Calculated properties

Calculations on TiHBr3 adsorbed on Al-terminated Al3Ti(110) with rev-vdW-DF2 yield a shortest bond from adsorbate Ti to surface Ti of 2.73 Å, a shortest Ti–Al bond length between adsorbate and surface of 2.81 Å, a shortest Br–Al bond length between adsorbate and surface of 2.51 Å, a shortest H–Al bond length between adsorbate and surface of 1.73 Å, a d_max(Ti-Br) within the adsorbate of 2.63 Å and an adsorbate Ti–H bond length of 1.85 Å.

With rev-vdW-DF2, we obtain for Ti(CH3)Br3 on Al-terminated gamma-TiAl(110) a shortest bond from adsorbate Ti to surface Ti of 2.75 Å, a shortest Ti–Al bond length between adsorbate and surface of 2.76 Å, a shortest Br–Al bond length between adsorbate and surface of 2.50 Å, a shortest C–Al bond length between adsorbate and surface of 2.15 Å, a d_max(Ti-Br) within the adsorbate of 2.65 Å and an adsorbate Ti–C bond length of 2.34 Å.